m-HfO₂, Cu substitutional on Hf (CuHf), charge -1, spin 1, about C1 symmetry, nucleus: Hf with 7 O at 2.04 to 2.24 Å, 3.08 Å from the atom with the most spin; r2SCAN on HSE06 geometries (remark: hardly checked against measurements for such a metal; the ground state is unsure; the isotropic part lacks core polarization); isotropic component of the ¹⁷⁷Hf hyperfine tensor: -5.60 MHz; b(¹⁷⁷Hf) in A∥ = a + 2b: 0.27 MHz